Computed values

## one Ir atom on an ideal, vacancy-free hexagonal bilayer SiO2 film (free-standing)
HSE06+rVV10 on r²SCAN+rVV10 geometries results
remark: the same calculation in r2SCAN+rVV10 missed its lab check
E_b at the lowest-energy site, relative to the free atom (positive = bound): 0.96 eV

## VN/o-HfO2/VN stack in short circuit ((001)-oriented Pca2_1 film, V-terminated (111) electrodes), film of 8 cation layers, rocksalt VN strained to the film lattice, monodomain with sharp interfaces, P relative to cubic fluorite, layers numbered from one interface to the other in the direction of P
r²SCAN+rVV10 results
remark: not checked against measurements
cation–anion polar displacement along the film normal in cation plane 2: 0.29 angstrom
cation–anion polar displacement along the film normal in cation plane 3: 0.30 angstrom
cation–anion polar displacement along the film normal in cation plane 4: 0.31 angstrom
cation–anion polar displacement along the film normal in cation plane 5: 0.31 angstrom
cation–anion polar displacement along the film normal in cation plane 6: 0.31 angstrom
cation–anion polar displacement along the film normal in cation plane 7: 0.31 angstrom

## amorphous SiCN:H with a hydrogen content of 21 at.% (simulation cell Si46N32C26H28), reaction Si-C + H2O → Si-OH + H-C of one molecule with one Si-C bond, representative scissile bond of 1.9 Å, attacked Si center bearing 2 N and 2 C, departing C bearing 2 H and 2 Si, angled 107°, 110° and 112° from that bond
PBE0-D3(BJ) on r²SCAN+rVV10 geometries results
remark: the glass is a bond-switching model; this glass's gap and easiest reactions may be those of defects
calculated zone-centre energy gap of the cell prior to the molecule's arrival: 3.19 eV
calculated Γ-point electronic gap of the cell in the initial state (molecule in place, not yet reacted): 2.94 eV
calculated band gap E_g at Γ for the transition structure: 3.32 eV
calculated zone-centre energy gap of the cell at the product geometry: 3.30 eV

## monoclinic HZO (HfZrO4) [No. 7], point defect Fe_Hf, polar orthorhombic phase, Hf and Zr in alternate (001) planes, charge +2, spin 2, about C1 symmetry
DD-PBE0 on HSE06 geometries results
remark: a lower, rearranged state exists; the ground state is unsure
summed spin population Σρ(Fe): 2.66 electrons
summed spin population Σρ(Hf): 0.00 electrons
summed spin population Σρ(O): 1.34 electrons
summed spin population Σρ(Zr): 0.01 electrons

## free-standing (100)-cut membrane of rutile-structured SnO2 (P42/mnm) comprising 6 cationic layers, 2×1 surface supercell (30 Å²), each surface carrying 2 substitutional NH on O sites
r²SCAN on r²SCAN+rVV10 geometries results
remark: not checked against measurements; sensitive to the arrangement of H
vacuum-level difference ΔE_vac between the two sides (absolute value): 1.05 eV

## N dopant at the O site of amorphous In-Ga-O with cation ratio In:Ga = 3:1, O site with d(O–Ga) = 1.82 Å and d(O–In) = 2.23, 2.24 Å in the defect-free cell
DD-PBE0 results
remark: a learned potential made the glass; not checked against measurements, and a related check on crystals missed; one site in one model
V_O filling energy per ½N2 (charge 0 vacant, -1 occupied, ε_F at the CBM, negative if energy is released): 0.19 eV
V_O filling energy per ½N2 (charge +2 vacant, -1 occupied, ε_F at the CBM, negative if energy is released): -0.57 eV

## zinc-blende InP [F-43m], Ir on In's site, net spin 2 μB at charge 0 and 3 μB at charge -1
DFT (r2SCAN) results
remark: the spin is unsure; such values missed their lab check
emission FWHM at 0 K for hole capture in charge state -1: 0.11 eV

## a-Al2O3 with an OH site density of 7.2 sites/nm², reaction O-H* + SiH3Cl → O-SiH3* + HCl, 1.11 nm² supercell, gas pressure 10 Pa
transition-state theory on optB88-vdW//r²SCAN+rVV10 results
remark: r2SCAN+rVV10 missed its lab check on sticking probabilities; a higher saddle may lie on the way; includes a surface proton's move; one patch of a glass that a learned potential made; other bonds change too; the saddle may be that of another motion; the slab has a lower form
log₁₀ of the net reaction rate per surface site (s⁻¹) at 150 °C, side reactions ignored: 2.0
log₁₀ of the net reaction rate per surface site (s⁻¹) at 250 °C, side reactions ignored: 1.5
log₁₀ of the net reaction rate per surface site (s⁻¹) at 350 °C, side reactions ignored: 1.3
log₁₀ of the net reaction rate per surface site (s⁻¹) at 450 °C, side reactions ignored: 1.1

## the gas-phase dissociative electron attachment e⁻ + Ta(O)Me2 → TaMe2⁻ + O
PBE0-D3(BJ)//ωB97X-D3(BJ) results
remark: not checked against measurements; a ground state's spin is unsure
thermodynamic threshold (T = 0 K): 7.76 eV

## tetragonal (P42/nmc) Hf0.5Zr0.5O2 with Mg on 3.12% of the cation sites and compensating vacancies on 1.56% of the O sites, clamped to the polar phase's (111) plane at -3% biaxial strain, in its own lowest orientation, one quasi-random Zr16Hf15MgO63 cell
r²SCAN+rVV10 results
remark: the tetragonal cell is distorted, and is tetragonal only on average
crystal volume per cation-sublattice site: 33.94 Å^3
mean biaxial stress (tension positive): -0.5 GPa

## gas-phase dissociative ionization e⁻ + MgMe(OH) → MgMe + OH⁺ + 2 e⁻
r²SCAN-D4//ωB97X-D3(BJ) results
remark: not checked against measurements
thermodynamic threshold (T = 0 K): 17.54 eV

## interstitial H atom near the interface of a GeO2 layer on Ge(001), depth of 0.8 Å in amorphous GeO2 from interface 1, 1 O neighbor(s) in charge state +1, 1 O neighbor(s) in charge state -1
TASK results
remark: one site in one model; includes a wider rearrangement of the stack; the H stays a proton, with its electrons on the stack's own atoms; the same calculation in HSE06 missed its lab check
thermodynamic charge-state transition energy (+1/-1) from the top of the germanium valence band: 0.51 eV

## amorphous In-Ga-Zn oxide (In:Ga:Zn = 3:1:2), O atom (bonded to 2 In, 1 Ga and 1 Zn at 1.90 to 2.33 Å), defect-free, quenched sample 7
LAK on r²SCAN geometries results
remark: such values missed their lab check; a learned potential made the glass
¹⁷O QCC (C_Q): 2.87 MHz

## an adatom of Ni on free-standing monolayer InSe
rev-vdW-DF2 results
remark: such values missed their lab check
(2+/+) double donor level above the valence band: -1.13 eV
(2+/+) double donor level below the conduction band: 2.59 eV
(+2/+1) transition level referenced to vacuum: -7.28 eV

## slab model of the orthorhombic Pca21 ZrO2 (101) surface (free-standing, 8 cation layers), c as the polar axis, uptake of 3 H2O per surface in a 37 Å² cell
one-shot HSE06 on r²SCAN+rVV10 orbitals and geometries results
remark: not checked against measurements; it may have no barrier to the lower form; sensitive to the arrangement of H; only metastable; the k-mesh can miss a band edge
ionization potential of the positively poled surface: 5.17 eV
IP (P⁻ surface): 7.65 eV
electron affinity of the positive polar surface: 0.96 eV
E_vac − E_CBM at the negative polar face: 3.45 eV
calculated E_gap (counting any surface states): 4.20 eV

## the gas-phase dissociative electron attachment e⁻ + SbCl2 → SbCl + Cl⁻
B2GP-PLYP-D3(BJ)//ωB97X-D3(BJ) results
remark: not checked against measurements
thermodynamic threshold (T = 0 K): -0.34 eV

## AlMe2Cl adsorbed on fluorinated anatase TiO2(001), with 4.7 terminal F per nm², 0.78 intact molecules per nm²
r²SCAN+rVV10 results
remark: not checked against measurements; the real surface's reconstruction is left out
adsorption energy with respect to 1/2 (AlMe2Cl)2(g): -0.94 eV

## amorphous SiO2 with 4.1 OH per nm², reaction O-H* + BuCHCH2 → O-(BuCHCH2·H)* (BuCHCH2 = 1-hexene), 1.45 nm² cell
rev-vdW-DF2//r²SCAN+rVV10 results
remark: r2SCAN+rVV10 missed its lab check on barriers; a higher saddle may lie on the way; an unconfirmed saddle; one patch of a glass that a learned potential made; the slab has a lower form
activation barrier from the adsorbed state: 1.38 eV
E_TS relative to the separated reactants: 0.70 eV

## a-InGaZnO4, Zn atom (neighbours O at 1.94, 1.94, 2.12, 2.16 and 2.49 Å; nearest metal Zn at 2.89 Å; 4.74 Å from the defect) at an O vacancy (charge +1; the missing O was bonded to 1 In, 1 Ga and 2 Zn; nearest metals Ga at 1.9 Å, Zn at 2.2 Å, Zn at 2.3 Å, In at 2.5 Å and Zn at 3.3 Å)
LAK on r²SCAN geometries results
remark: not checked against measurements; a learned potential made the glass; it may ionize in a larger cell; the isotropic part lacks core polarization; this form is never the stable one in HSE06
isotropic ⁶⁷Zn hyperfine coupling constant: 25.8 MHz
zinc-67 principal hyperfine parameter A of smallest magnitude: 24.9 MHz
intermediate-magnitude ⁶⁷Zn A-tensor principal component: 25.4 MHz
largest-magnitude principal component of the zinc-67 hyperfine interaction: 27.1 MHz

## S-covered Ru(0001) at a coverage of 7.9 S atoms/nm², starting from the clean surface, reaction 1/2 S2(g) → S(surface), simulation cell with a 0.76 nm² cross-section parallel to the surface
RPBE//r²SCAN+rVV10 results
remark: r2SCAN+rVV10 missed its lab check
integral reaction energy at this coverage, averaged from zero coverage: -2.41 eV
interval-averaged reaction energy (coverage from 5.3/nm² to the current coverage): -1.73 eV

## amorphous multicomponent oxide with In, Ga and Zn cations in a mole ratio of 2:2:1, O atom (bonded to 2 In, 1 Ga and 1 Zn; 3.22 Å from the defect) at interstitial H (charge -1; as a hydroxyl; nearest metals Ga at 2.4 Å, In at 2.4 Å, Zn at 2.5 Å, Zn at 2.7 Å and In at 3.1 Å)
DFT (r2SCAN) results
remark: such values missed their lab check; a learned potential made the glass; metals trap two of the electrons, and in HSE06 such forms are almost never as stable as charge +1; includes a lasting rearrangement of the glass
¹⁷O QCC (C_Q): 2.61 MHz
η (EFG): 0.87

## anatase TiO2 with 1 Al for Ti and 1 interstitial H in 8 formula units, lowest arrangement found, stress-free, space group P1, the ideal anatase cell's axes a ≤ b
DFT-LDA results
remark: not checked against measurements; includes local shifts around the defects
mean Ti polar displacement ⟨u_a⟩: 0.019 angstrom
avg. Ti polar shift ∥ b: 0.015 angstrom
average polar displacement of Ti along c: 0.030 angstrom
ionic polarization P_ion (nominal charges): 4.6 μC cm⁻²

## 3C-SiC [F-43m], Fe on Si's site, charge -1, 5 unpaired electrons, no free-carrier scattering, 1e20 defects/cm³
HSE06 (partly with r²SCAN force constants) + T-matrix and Boltzmann transport results
remark: the same calculation in r2SCAN missed its lab check on dopants that give free carriers; the defect's scattering is probably a little low; leaves out scattering by the defect's spin or reorientation; may not be converged in the phonon mesh
phonon thermal conductivity at 300 K with defect-induced force-constant changes but no mass difference: 369 W m-1 K-1

## HF-induced splitting of Si(OH)3-NHSi(CH3)3 (SiCN model cluster) at its Si–N bond under aqueous conditions, associative pathway, 3 additional explicit waters, etchant concentration 1 mol/L
ωB97M-V/SMD//B3LYP-D4 results
remark: this method missed its lab check; the change with temperature is unreliable; ωB97M-V's Si-N barriers are far below those from measured etch rates
Gibbs free energy barrier at 80 °C (largest rise from the reactants or any preceding minimum): 34.0 kJ mol⁻¹
log10 of the reaction rate per bond in 1/s from the Eyring equation at 80 °C with 1 M etchant: 7.8